Calculated properties

With rVV10, we obtain for a sheet of orthorhombic LaAt₃ in Cmcm (2 ML) a CBM effective mass of 1.21 m₀.
Calculations on rhombohedral Na₃SmBr₆ in R-3 with r²SCAN yield a density of states within about 0.4 eV of the Fermi energy of 0.173 states/eV per atom, a degree of spin polarisation around EF of 96.21 % and a maximum local spin moment of 5.146 μB.
Calculations on a neutral vacant yttrium site (VY) (next to 5 As and 1 Sb) in orthorhombic Y₄As₃Sb in Cmmm (32-atom supercell) with r²SCAN yield a mean outward displacement of first-shell atoms from the defect site of 0.035 Å and a largest displacement of a host atom of 0.228 Å.
Calculations on HfPd5Al in P4/mmm with HSE06 yield an elastic stiffness c33 of 237.5 GPa, an elastic stiffness c44 of 77.51 GPa and a Hill-averaged Poisson ratio of 0.314.
With HISS+SOC, we obtain for cubic ReSeTe(001) in F-43m (15.3 Å thick film) (remark: doubtful: it includes the strain energy of another functional's geometry) a surface energy of 0.65 J/m2.
Calculations on MgZr3Ir2NiGa2 in Amm2 with TM yield a density of states within about 0.4 eV of the Fermi energy of 0.571 states/eV per atom.
Calculations on monoclinic Pt₁₀GeSi₄(100) in C2/m (10.2 Å thick film) with r²SCAN yield a surface energy of 1.57 J/m2.
With PBEsol, we obtain for rhombohedral Hf₂ZnN(11-20) in R-3m (6.4 Å thick film) an electron work function of 3.30 eV.